Simulation summary

With DFT-PBEsol, we obtain for Cr3N6NbTa2 (P31m, no. 157) a formation energy from the elements of -0.72 eV per atom.
Calculations on Cd3HgTe4 (P-43m, no. 215) with PET-OMAD-S (machine-learned potential) yield a K_0 of 40 GPa.
Calculations on Fe substituting for Pd in LiPd2Sn (Fm-3m) (1 in 16) with MACE-MPA-0 (machine-learned potential) yield a substitution energy of 1.76 eV.
With MACE-MPA-0 (machine-learned potential), we obtain for O6PbSnSr2 (Fm-3m, no. 225) a volume per atom of 14.8 Å³/atom.
With HSEsol, we obtain for a HfO4Ti(010) slab (P21212, no. 18) (thickness t = 7.6 Å) an electron affinity χ of 3.43 eV.
With DFT-r2SCAN, we obtain for antimony substituting for germanium in GeO8SiSn2 (Cmmm, no. 65) (1 of 4 replaced) an a-axis lattice constant of 6.409 Å, a b-axis lattice constant of 6.517 Å, a cell parameter along the c axis of 6.061 Å, an average bond length at the dopant site (6 nearest neighbors) of 2.041 Å and a relative change in volume per atom of 2.506 %.
With DFT-PBE, we obtain for a CN2Zr3(010) slab (Immm, no. 71) (thickness t = 6.9 Å) an average nearest-neighbor distance of 2.250 Å, a distance between the top and bottom atomic planes of the slab of 4.709 Å and a shortest interatomic distance of 2.192 Å.
Calculations on a PdSe2(110) slab (Pa-3, no. 205) (thickness t = 6.6 Å) with DFT-PBE yield a density of states within about 0.2 eV of the Fermi energy of 0.615 states/eV per atom.
Calculations on the (100) surface of CaMnSi (P4/nmm) (9.7 Å film) with DFT-PBE yield a density of states within about 0.2 eV of the Fermi energy of 0.730 states/eV per atom, a near-E_F spin polarization of -17.44 % and a largest atomic spin magnetic moment of 2.899 μB.
With DFT (LDA), we obtain for an orthorhombic NiSi(100) slab (Pnma, no. 62) (thickness t = 7.6 Å) a vacuum work function of 4.91 eV. In the lab, NiSi (Pnma) shows a work function of 4.7 eV.
With PBE+D3(BJ), we obtain for 3R-NbSe2 (R3m) (remark: doubtful: the k-mesh, or the interpolation on it, may be too coarse) a density of states within about 0.2 eV of the Fermi energy of 0.865 states/eV per atom.
Calculations on Mo7N8W (Pmm2, no. 25) with DFT-PBEsol yield a density of states within about 0.4 eV of the Fermi energy of 0.398 states/eV per atom.